With rev-vdW-DF2, we obtain for TaIr2Cu [I4/mmm] (remark: doubtful: it includes the strain energy of another functional's geometry) a formation energy of -0.44 eV per atom.
Calculations on Hf2ZrNi [Pnma] with WC (remark: doubtful: it includes the strain energy of another functional's geometry) yield a formation energy of -0.22 eV per atom.
With MACE-MPA-0 (machine-learned potential), we obtain for Hf3Zr2ScCoBi2 [Ama2] a formation energy of -0.33 eV per atom.
With HSE06+D3(BJ), we obtain for a sheet of ScIBr [P21/m] (1 layer) (remark: doubtful: it includes the strain energy of another functional's geometry) a formation energy of -1.61 eV per atom.
Calculations on NaAg3ZrS4 [P-43m] with GAM yield a formation energy of -0.61 eV per atom.
Calculations on TaTi2Sn2Se10 [C2/m] with rVV10 yield a formation energy of -0.67 eV per atom.
With TM, we obtain for HfTiRh2Si2 [Pmn21] a formation energy of -1.10 eV per atom.
With BEEF-vdW, we obtain for TiCo3Al2 [Cmmm] (remark: doubtful: it includes the strain energy of another functional's geometry) a formation energy of -0.57 eV per atom.
With DFT-r2SCAN, we obtain for SrBiCuS2Se [Cmcm] a formation energy of -1.02 eV per atom.
Calculations on Hf2As [P-62m] with DFT-PBEsol yield a formation energy of -0.79 eV per atom.
Calculations on Zr3RhGa5 [P-62m] with DFT-HSE06 (remark: doubtful: it includes the strain energy of another functional's geometry) yield a formation energy of -0.80 eV per atom.
Calculations on AgIn2AsSe2 [I-4m2] with DFT-PBEsol yield a formation energy of -0.30 eV per atom.